crystal; symmetry; system; method; remark; result
Sr₃Ta₂TiO₉; P3̄m1; -; PBEsol+DMFT; -; "long-time d-shell moment in the paramagnet (maximum over sites) 0.257 Bohr magnetons; largest equal-time local magnetic moment of any d shell 1.343 Bohr magnetons"
NbW₃S₆Se₂; P6̄m2; neutral Se-site vacancy (V_{Se}), 36-atom cell; PBEsol+DMFT; -; "long-time d-shell moment in the paramagnet (maximum over sites) 0.213 Bohr magnetons; largest equal-time local magnetic moment of any d shell 1.717 Bohr magnetons"
Mn3Al9Si; P63/mmc; -; PBEsol+DMFT; -; "long-time d-shell moment in the paramagnet (maximum over sites) 0.857 Bohr magnetons; largest equal-time local magnetic moment of any d shell 2.062 Bohr magnetons"
NbO₂ (niobium dioxide); P2₁/c; (001) surface plane, 5.1 Å film; PBEsol+DMFT; -; "long-time d-shell moment in the paramagnet (maximum over sites) 0.042 Bohr magnetons; largest equal-time local magnetic moment of any d shell 1.433 Bohr magnetons"
Sc₃Rh₂In₃; P6̄2m; -; PBEsol+DMFT; -; "long-time d-shell moment in the paramagnet (maximum over sites) 0.041 Bohr magnetons; largest equal-time local magnetic moment of any d shell 1.168 Bohr magnetons; m*/m_band 1.028"
LiLa2FeO6; R-3; Be substituting for Fe, 1 in 4; PBEsol+DMFT; not the ground state; "long-time d-shell moment in the paramagnet (maximum over sites) 2.859 Bohr magnetons; largest equal-time local magnetic moment of any d shell 3.122 Bohr magnetons"
MnRhP; P31m; substitutional Ru impurity at the Rh site (Ru_{Rh}), 1 in 9; PBEsol+DMFT; -; "long-time d-shell moment in the paramagnet (maximum over sites) 3.198 Bohr magnetons; largest equal-time local magnetic moment of any d shell 3.423 Bohr magnetons"
MgMnAu₂; P4/mmm; substitutional Re impurity at the Mn site (Re_{Mn}), 1 in 8; PBEsol+DMFT; -; "long-time d-shell moment in the paramagnet (maximum over sites) 3.774 Bohr magnetons; largest equal-time local magnetic moment of any d shell 3.868 Bohr magnetons"
B2 ruthenium monosilicide; -; substitutional Pb impurity at the Ru site (Pb_{Ru}), 25% Pb; PBEsol+DMFT; -; "long-time d-shell moment in the paramagnet (maximum over sites) 0.106 Bohr magnetons; largest equal-time local magnetic moment of any d shell 1.458 Bohr magnetons"
L12 Fe3Pt; Pm-3m; -; PBEsol+DMFT; -; "long-time d-shell moment in the paramagnet (maximum over sites) 2.270 Bohr magnetons; largest equal-time local magnetic moment of any d shell 2.642 Bohr magnetons"
D03 Fe3Ga; Fm-3m; Bi substituting for Ga, 1 in 8; PBEsol+DMFT; -; "long-time d-shell moment in the paramagnet (maximum over sites) 2.397 Bohr magnetons; largest equal-time local magnetic moment of any d shell 2.653 Bohr magnetons"
CuClI; C2/m; 2D form, 1 layer; PBEsol+DMFT; -; "long-time d-shell moment in the paramagnet (maximum over sites) 0.036 Bohr magnetons; largest equal-time local magnetic moment of any d shell 0.309 Bohr magnetons; m*/m_band 1.006"
Sr₂SnO₄ (strontium orthostannate); P4₂/ncm; substitutional Mn impurity at the Sn site (Mn_{Sn}), 1 in 4; PBEsol+DMFT; -; "long-time d-shell moment in the paramagnet (maximum over sites) 2.984 Bohr magnetons; largest equal-time local magnetic moment of any d shell 3.182 Bohr magnetons"
Ba₃Fe₂O₅Br₂; I2₁3; -; PBEsol+DMFT; not the ground state; "long-time d-shell moment in the paramagnet (maximum over sites) 4.650 Bohr magnetons; largest equal-time local magnetic moment of any d shell 4.681 Bohr magnetons"
Pd; Fm-3m; Ge substituting for Pd, 1 in 27; PBEsol+DMFT; -; "long-time d-shell moment in the paramagnet (maximum over sites) 0.136 Bohr magnetons; largest equal-time local magnetic moment of any d shell 0.737 Bohr magnetons"
Hf₂CrN₃(001); I4/mmm; 13.1 Å film; PBEsol+DMFT; -; "long-time d-shell moment in the paramagnet (maximum over sites) 2.835 Bohr magnetons; largest equal-time local magnetic moment of any d shell 3.179 Bohr magnetons"
ilmenite nickel titanate; R3̄; substitutional Te impurity at the Ti site (Te_{Ti}), 1 in 8; PBEsol+DMFT; not the ground state; "long-time d-shell moment in the paramagnet (maximum over sites) 1.868 Bohr magnetons; largest equal-time local magnetic moment of any d shell 1.907 Bohr magnetons"
Mg₃MnN₃; P3; neutral Mn-on-Mg antisite defect (Mn_{Mg}), 42-atom cell; PBEsol+DMFT; -; "long-time d-shell moment in the paramagnet (maximum over sites) 4.139 Bohr magnetons; largest equal-time local magnetic moment of any d shell 4.252 Bohr magnetons"
NbS (niobium monosulfide); P3̄m1; substitutional C impurity at the S site (C_{S}), 1 in 18; PBEsol+DMFT; -; "long-time d-shell moment in the paramagnet (maximum over sites) 0.160 Bohr magnetons; largest equal-time local magnetic moment of any d shell 1.703 Bohr magnetons"
TaNbN; P-3m1; neutral N vacancy (next to 6 Ta), 24-atom cell; PBEsol+DMFT; -; "long-time d-shell moment in the paramagnet (maximum over sites) 0.065 Bohr magnetons; largest equal-time local magnetic moment of any d shell 1.677 Bohr magnetons"
CrMn3S6; R-3; -; PBEsol+DMFT; -; "long-time d-shell moment in the paramagnet (maximum over sites) 2.603 Bohr magnetons; largest equal-time local magnetic moment of any d shell 2.980 Bohr magnetons"
geikielite (magnesium titanate); -; -; PBEsol+DMFT; -; "long-time d-shell moment in the paramagnet (maximum over sites) 0.000 Bohr magnetons; largest equal-time local magnetic moment of any d shell 1.169 Bohr magnetons"
MoRu₆; -; (001)-oriented film, about 12 Å thick ({210} on the underlying cubic axes), with Co for the outermost Ru; PBEsol+DMFT; -; "long-time d-shell moment in the paramagnet (maximum over sites) 0.860 Bohr magnetons; largest equal-time local magnetic moment of any d shell 1.765 Bohr magnetons; m*/m_band 1.613"
Cs₂MnSnTe₄; P1̄; -; PBEsol+DMFT; -; "long-time d-shell moment in the paramagnet (maximum over sites) 4.803 Bohr magnetons; largest equal-time local magnetic moment of any d shell 4.824 Bohr magnetons"